| compound | case | theory | remark | result |
|---|---|---|---|---|
| electron-induced dipolar dissociation of gaseous FeCl2(CO)2 into Cl⁻ and FeCl(CO)2⁺ | - | PBE0-D3(BJ)//ωB97X-D3(BJ) | not checked against measurements | Eth (thermochemical, 0 K) 7.63 eV |
| SiHMe3 adsorbed on hydroxylated monoclinic HfO2(-111), with 2.3 terminal OH and 2.3 bridging OH per nm² | not dissociated, surface concentration 0.76E14 cm-2 | HSE06-D3//r2SCAN+rVV10 | not checked against measurements | adsorption energy, negative when adsorption is favourable -0.93 eV |